formula	symmetry	system	functional	CBM depth below vacuum [eV]
monoclinic Fr2Na3I5(010) surface	C2/m, no. 12	9.9 Å thin film	HSE06	1.88
orthorhombic ZnSnO3(010) surface	Pnc2, no. 30	7.8 Å thin film	GGA-PBEsol	4.88
RaCd2P2	I4/mmm	(101) surface, 12.2 Å film	GGA-PBEsol	4.00
tetragonal YAgSe2(001) surface	P-421m, no. 113	4.3 Å thin film	HSE06	3.24
K2CdSiTe4	-	(100)-oriented film, approximately 13 Å thick, indexed in the unit cell of the ordered structure	HSE06	3.73
tetragonal VOF(001) surface	P41212, no. 92	6.1 Å thin film	HSE06	3.19
trigonal CsInBiH(11-20) surface	P3m1, no. 156	7.1 Å thin film	GGA-PBEsol	2.73
CuF3	-	sheet	r²SCAN	8.41
monoclinic AsSe2	C2/m, no. 12	free-standing 2D crystal, 3 layers thick	HSE12s	4.17
Ca2CuFeO3S	-	(100)-oriented film, approximately 8 Å thick, with Mn on the outermost Fe sites	r²SCAN	3.64
HgSe	-	neutral Hg vacancy (V_Hg) in a sheet, 32-atom simulation cell	r²SCAN+rVV10	4.03
Nb2Sn3S6Se4	Cm	sheet, 1 layer	MS2	5.50